Computed values

| compound | space group | case | theory | remark | result |
|---|---|---|---|---|---|
| nickel monoaluminide | Pm-3m, #221 | ruthenium atoms randomly occupying nickel lattice sites, c = 2.8/100 per lattice site, or 6% relative to Ni sites only | PBEsol | - | RMS atomic displacement from lattice sites 0.03 Å; maximum principal strain of any cell against the equal-volume ideal crystal, uncertainty up to 2 percentage points 0.2 % |
| cobalt aluminide | Pm-3m, #221 | aluminum atoms randomly occupying cobalt lattice sites, 12% Co-site defects, equivalent to 6.1 in every 100 lattice sites, spins initialized ferromagnetically | PBEsol | - | RMS atomic displacement from lattice sites 0.09 Å; maximum principal strain of any cell against the equal-volume ideal crystal, uncertainty up to 2 percentage points 0.4 % |
| TiAl | P4/mmm | randomly placed interstitial N atoms, 5.9 per 100 lattice sites | PBEsol | - | RMS atomic displacement from lattice sites 0.06 Å; maximum principal strain of any cell against the equal-volume ideal crystal, uncertainty up to 2 percentage points 2.8 %; mean coordination number (CN) of an interstitial with Al atoms 2; mean coordination number (CN) of an interstitial with Ti atoms 4 |
| copper dialuminide | I4/mcm, #140 | silver atoms randomly occupying aluminum lattice sites, c = 2.9/100 per lattice site, or 4% relative to Al sites only | PBEsol | - | RMS atomic displacement from lattice sites 0.05 Å; maximum principal strain of any cell against the equal-volume ideal crystal, uncertainty up to 2 percentage points 1.0 % |
| OsAl | Pm-3m, #221 | anti-site disordering, S = 0.00, where S = 1 is full order and S = 0 a random alloy, magnetic moments started ferromagnetic | PBEsol | the lattice partly rebuilt itself on relaxing; a cell changed shape, which a film might not allow; relaxed without spin | RMS atomic displacement from lattice sites 0.46 Å; maximum principal strain of any cell against the equal-volume ideal crystal, uncertainty up to 2 percentage points 10.5 % |
| ScAl | Pm-3m, #221 | scandium atoms randomly occupying aluminum lattice sites, 12% Al-site defects, equivalent to 6.1 in every 100 lattice sites, spins initialized ferromagnetically | PBEsol | relaxed without spin | RMS atomic displacement from lattice sites 0.12 Å; maximum principal strain of any cell against the equal-volume ideal crystal, uncertainty up to 2 percentage points 0.7 % |